Computed values

We ran DFT (r2SCAN) on TiTaRhPt (I-4m2) and found that its 3d orbital population per Ti atom (occupied states) is 2.9, its Ti 3d-band center vs. EF (occupied states) is -2.22 eV, its 5d orbital population per Ta atom (occupied states) is 3.9, its Ta 5d-band center vs. EF (occupied states) is -2.97 eV, its 4d orbital population per Rh atom (occupied states) is 8.2 and its Rh 4d-band center vs. EF (occupied states) is -3.28 eV.

When Mn2GaS4 (Fd-3m) is calculated with hybrid DFT (HSE06), the theoretical single-spin-channel band gap is 1.49 eV.

We ran DFT (r2SCAN) on Ni2PdAl2 (P4/mbm) and found that its ε′(633 nm) is -4.6 and its imaginary permittivity ε″ at 633 nm is 14.

When hexagonal Hf4GaC2Sb (P-6m2) is calculated with DFT (r2SCAN), the reflectivity for light of wavelength 450 nm is 46 %, the reflectivity for light of wavelength 550 nm is 53 %, the reflectivity for light of wavelength 633 nm is 56 % and the reflectivity for light of wavelength 650 nm is 57 %.